DFT results

gaseous RuF(NH2) (name: amidofluororuthenium) was studied in binary-encounter-Bethe (BEB) theory on Hartree-Fock orbitals with an ωB97M-V threshold (remark: not checked against measurements; its ionization threshold is unsure; Hartree-Fock's electronic state may differ from DFT's), where its total electron impact ionisation cross-section at 70 eV equals 8.06 Å², its total electron impact ionisation cross-section at 100 eV equals 8.19 Å², its total electron impact ionisation cross-section at 200 eV equals 7.01 Å², its total electron impact ionisation cross-section at 500 eV equals 4.39 Å² and its total electron impact ionisation cross-section at 1000 eV equals 2.74 Å².
HfCl4 adsorbed on a full inhibitor layer of trimethoxy(propyl)silane (bound by Si(nPr)(OMe)3 + H* → SiC5H13O2* + CH4O; 1.6 per nm²), less one molecule per cell, on amorphous Ta2O5 with 4.7 OH per nm² (1.27 nm² cell) was studied in rev-vdW-DF2//r2SCAN+rVV10 (remark: not checked against measurements; one patch of a glass that a learned potential made; the slab has a lower form), where its energy change on adsorption of the intact molecule (negative if bound) equals -1.53 eV.
MgCp2 adsorbed on hydroxylated wurtzite ZnO(10-10), with 3.0 terminal OH, 3.0 bridging OH and 3.0 H2O per nm² (molecularly adsorbed at 0.75 per nm²) was studied in RPBE-D3//r2SCAN+rVV10 (remark: not checked against measurements; partly dissociated, with a bond stretched by over 18%; the gap nearly closes, so it's sensitive to the cell and method; a bond of the surface opens), where its Ead (negative values indicate attraction to the surface) equals -1.42 eV.
an O vacancy in amorphous In-Zn oxide (In:Zn = 1:2) (mean over O sites bonded to 2 In + 2 Zn) was studied in r2SCAN meta-GGA (remark: a learned potential made the glass; not checked against measurements), where its energy offset from the mean O site, q = +2 equals -0.03 eV.
Within HSE06 hybrid DFT, H interstitial in amorphous Ga-Zn-O (Ga:Zn = 1:1) (remark: a learned potential made the glass; not checked against measurements; the RPA puts such levels lower in energy; some of its traps are shallow in r2SCAN, and may ionise in a larger cell) is found to have a standard deviation of the ε(+1/-1) transition level across defect sites of 0.15 eV and a standard deviation of the (+1/-1) charge transition level over sites, after any downhill hop in each charge state of 0.14 eV.
Within HSE06 on r2SCAN geometries, an In atom (neighbours O at 2.15, 2.20, 2.20 and 2.30 Å; nearest metal Zn at 2.64 Å; 3.83 Å from the defect) with the most spin in its sphere at an O vacancy (charge +1; the missing O was bonded to 3 In and 1 Zn; nearest metals In at 2.3 Å, In at 2.4 Å, Zn at 2.5 Å, In at 2.8 Å and Ga at 3.0 Å) in amorphous In-Ga-Zn oxide (In:Ga:Zn = 2:1:3) (remark: not checked against measurements; a learned potential made the glass; this method's Ga and In couplings were 30 to 70% too small in two measured radicals; the isotropic part lacks core polarization; this form is never the stable one in HSE06) is found to have an isotropic ¹¹⁵In HFCC of 5116 MHz, a smallest-magnitude principal value of the ¹¹⁵In hyperfine tensor of 5003 MHz, a middle eigenvalue of the In-115 hyperfine matrix (ordered by magnitude) of 5005 MHz and a ¹¹⁵In hyperfine interaction along the principal axis of strongest coupling of 5340 MHz.
the third transition state in the aqueous cleavage of the Si-N bond of SiF3-N(SiH3)2 (a cluster model of silicon nitride) by water (helped by F⁻) (3 further explicit waters, etchant at 1 mol/L, associative path; at this point: 2 H transfers) was studied in B3LYP-D4/C-PCM, where its length of the Si–N bond to the leaving group equals 1.843 angstrom and its abs(ν_imag) equals 533 cm^-1.
Within r2SCAN+rVV10 with HSE06 band edges, a substitutional Cl impurity in trigonal Te in P3121 (under the most favourable growth conditions for the dopant, Δμ_Cl = -1.2 eV and Δμ_Te = 0 eV relative to the elemental phases) (remark: an unsure finite-size correction; not checked against measurements) is found to have a formation energy at the VBM for charge state +1 of 0.57 eV, a formation energy at the VBM for charge state 0 of 0.97 eV, a formation energy at the VBM for charge state -1 of 1.43 eV and an E_form (EF at midgap) of 0.88 eV.
Within HSE06-D3(BJ)//r2SCAN+rVV10, bis(ethylbenzene)molybdenum adsorbed on a full inhibitor layer of acetic acid (bound by AcOH + NH2* → C2H3O2* + NH3; 4.3 per nm²), less one molecule per cell, on a-Si3N4 slab terminated by NH2 (4.3 nm⁻²) and NH (4.3 nm⁻²) (supercell area of 1.16 nm²) (remark: not checked against measurements; one patch of a glass that a learned potential made; the slab has a lower form) is found to have an energy change on adsorption of the intact molecule (negative if bound) of -1.10 eV.
Within r2SCAN+rVV10, EtSH adsorbed on amorphous SiO2 with 2.1 OSiMe3 and 2.1 OH per nm² (molecularly adsorbed at 0.69 per nm²) (remark: distant slab atoms move, so it may depend on the cell's size; one small patch, and a learned potential made the glass; the surface is metastable, as it has a lower form) is found to have a substrate deformation energy E_def,sub of 0.24 eV, an E_def(adsorbate) of 0.03 eV, an E_int between the deformed adsorbate and surface of -0.77 eV and a nonlocal vdW term of the adsorption energy of -0.29 eV.
Within r2SCAN+rVV10, the etch step (*Si)2SiH2 + H(g) → (*Si)SiH3 + *Si• (H• breaking the Si-Si back bond; once the site has reacted with 1 H2) on dimer-reconstructed Si(100)-(2×1) surface with each dimer atom capped by one H (cell area 1.18 nm²) (remark: this method missed its lab check on barriers; no saddle was found; semilocal DFT tends to lower or remove radicals' barriers) is found to have an activation energy from the initial state of 0.00 eV.
The reaction HfCp(NMe2)3 → C11H22HfN3* + H* (by C-H scission; HfCp(NMe2)3 = (cyclopentadienyl)tris(dimethylamido)hafnium) at a full inhibitor layer of pyridine (bound by pyridine → pyridine*; 2.5 per nm²) on bare Ru(0001) (1.57 nm² cell, gas at 10 Pa) was studied in transition-state theory on optB88-vdW//r2SCAN+rVV10 (remark: not checked against measurements; an unconfirmed saddle; with estimated vibrations), where its Arrhenius activation energy for reaction from the adsorbed state (250 °C) equals 0.92 eV, its lg(k/s⁻¹) for the reaction starting from the adsorbed state, 250 °C equals -0.5 and its base-10 logarithm of the reactive sticking coefficient, 250 °C equals -10.4.
A Ta substitutional on Ti in rutile TiO2 in P42/mnm was studied in r2SCAN meta-GGA, where its Bader charge of the Ta atom in charge state +1 equals 3.07 e.
the gas-phase dissociation RhCp(thf)⁺ → RhCp⁺ + THF (thf: tetrahydrofuran) was studied in ωB97M-V//ωB97X-D3(BJ) (remark: not checked against measurements), where its ΔE of dissociation at 0 K equals 1.76 eV.
Within harmonic transition-state theory on RPBE//rev-vdW-DF2, the reaction MoO2(acac)2* → MoO(acac)2* + O* on Mo(110) precovered with 3.4 C2H5 per nm² (1.75 nm² cell, acac: acetylacetonate) (remark: may be too fast, as any rise to the separated fragments isn't counted) is found to have a lg(k_fwd/s⁻¹) at 200 °C of 6.1, a lg(k_fwd/s⁻¹) at 300 °C of 7.3, a lg(k_fwd/s⁻¹) at 400 °C of 8.2 and a log10 of the reactive sticking probability at 300 °C, assuming no blocking by the layer of -7.1.
The reaction Hf(OiPr)4 → C12H27HfO4* + H* (by C-H scission, on the surface's metal atoms; Hf(OiPr)4 = tetraisopropoxohafnium) on bare (100) face of TiN (supercell area of 1.78 nm²) was studied in RPBE//r2SCAN+rVV10 (remark: not checked against measurements), where its final-state energy with products adsorbed, relative to reactants at infinite separation equals 1.43 eV.
A Zn atom (bonded to 4 O at 1.94 to 2.02 Å) (the higher in coupling of 2 such) in amorphous indium gallium zinc oxide with an atomic ratio of In:Ga:Zn = 1:3:6 (no defects, quench #3) was studied in r2SCAN with semicore states (remark: such values missed their lab check; a learned potential made the glass), where its ⁶⁷Zn C_Q equals -16.2 MHz.
Within LAK on r2SCAN geometries, an O atom (bonded to 1 In, 1 Ga and 1 Zn; 3.46 Å from the defect) at an O vacancy holding two H (charge 0; as two H on metals; the missing O was bonded to 2 In and 1 Ga; nearest metals Ga at 1.9 Å, In at 2.0 Å, In at 2.5 Å, Zn at 3.1 Å and Ga at 3.4 Å) in amorphous InGaZnO4 quenched at 3 K/ps (remark: such values missed their lab check; a learned potential made the glass) is found to have a C_Q(¹⁷O) of 3.22 MHz.
the reaction Mo(NH2)F* → Mo(NH)F* + H* on Mo/N-terminated β-Mo2N(001) was studied in harmonic transition-state theory on rev-vdW-DF2 (remark: this method missed its lab check on barriers; the program warned about an electronic state), where its lg(k_fwd/s⁻¹) at 200 °C equals 3.7, its lg(k_fwd/s⁻¹) at 300 °C equals 5.4, its lg(k_fwd/s⁻¹) at 400 °C equals 6.6 and its common logarithm of the rate constant of the back reaction in s⁻¹ per site, at 300 °C and unit coverages equals 1.4.
F on N's site next to a vacancy of Ga in wurtzite GaN in P63mc (charge 0, spin 1/2, about C1 symmetry, nucleus: F with 3 Ga at 2.06 to 2.11 Å, part of the defect, 3.62 Å from the atom with the most spin) was studied in r2SCAN on HSE06 geometries, where its Voronoi atomic spin population ρ equals 0.000 electrons.
Within transition-state theory on r2SCAN+rVV10, the reaction HfCp(NMe2)3 → Hf(C5H5)(NMe2)2* + NMe2* (HfCp(NMe2)3 = (cyclopentadienyl)tris(dimethylamido)hafnium) at a full inhibitor layer of 1-octanethiol (bound by OctSH → C8H17S* + ½ H2; 6.1 per nm²) on clean (111) facet of Cu (10 Pa gas pressure, 1.48 nm² cell) (remark: not checked against measurements; a surface atom is drawn up, over an unknown barrier; from a constrained structure, not a true saddle; its electronic state is in doubt; the final products' energy is unknown; with estimated vibrations) is found to have a base-10 logarithm of the per-site net rate in s⁻¹ at 150 °C, assuming no competing reactions of -56.7, a base-10 logarithm of the per-site net rate in s⁻¹ at 250 °C, assuming no competing reactions of -46.9 and a base-10 logarithm of the per-site net rate in s⁻¹ at 350 °C, assuming no competing reactions of -40.3.
gaseous InCl(PH3) (name: chloro(phosphine)indium) was studied in ωB97X-D3(BJ), where its ZPE correction equals 0.733 eV, its min. harmonic vib. freq. equals 88 cm^-1 and its max. harmonic vib. freq. equals 2508 cm^-1.
The vacancy-vacancy pair (Vac(O)–Vac(O)) in sinoite (Si2N2O) (charge -1, spin 1/2, about Cs symmetry, nucleus: O with 2 Si at 1.63 Å, 3.62 Å from the atom with the most spin) was studied in r2SCAN on HSE06 geometries, where its ¹⁷O nuclear quadrupole coupling e²Qq/h equals -4.89 MHz and its Voronoi atomic spin population ρ equals 0.004 electrons.
the gas-phase ligand exchange MoCl4 + Zn(C2H5)2 → Mo(C2H5)Cl3 + Zn(C2H5)Cl was studied in PBE0-D3(BJ)//ωB97X-D3(BJ) (remark: not checked against measurements), where its heat of reaction ΔH at 298 K equals -67.9 kJ/mol.